Calculated properties

At the r2SCAN level, an O vacancy holding one H in amorphous In-Sb oxide (In:Sb = 5:1) (charge -1, with H bonded to In at 1.95 Å, In at 2.05 Å, and 2.63 Å from the nearest O) (remark: a learned potential made the glass; this method's wavenumbers just missed their lab check) shows a highest harmonic wavenumber of H of 1239 cm-1 and a Bader charge of H of -0.50 e.

According to r2SCAN, interstitial hydrogen in amorphous tin zinc oxide (Sn:Zn = 1:1) (charge -1, with H bonded to Sn at 1.73 Å, and 2.50 Å from the nearest O) (remark: a learned potential made the glass; this method's wavenumbers just missed their lab check) has a highest harmonic wavenumber of H of 1839 cm-1 and a Bader charge of H of -0.38 e.

According to r2SCAN, H at an interstitial site in amorphous In-W-Zn oxide (In:W:Zn = 3:1:2 at. ratio) (charge -1, with H bonded to In at 1.96 Å, W at 2.03 Å, and 2.40 Å from the nearest O) (remark: a learned potential made the glass; this method's wavenumbers just missed their lab check) has a highest harmonic wavenumber of H of 1228 cm-1 and a Bader charge of H of -0.52 e.

According to r2SCAN, interstitial hydrogen in amorphous tin zinc oxide (Sn:Zn = 1:2) (charge -1, with H bonded to Zn at 1.63 Å, Zn at 1.86 Å, Zn at 1.92 Å, and 2.50 Å from the nearest O) (remark: a learned potential made the glass; this method's wavenumbers just missed their lab check) has a highest harmonic wavenumber of H of 1598 cm-1 and a Bader charge of H of -0.44 e.

At the r2SCAN level, an O vacancy holding one H in amorphous In-La oxide (In:La = 5:1) (charge +1, with H bonded to In at 1.78 Å, La at 2.78 Å, and 2.80 Å from the nearest O) (remark: a learned potential made the glass; this method's wavenumbers just missed their lab check) shows a highest harmonic wavenumber of H of 1514 cm-1 and a Bader charge of H of -0.44 e.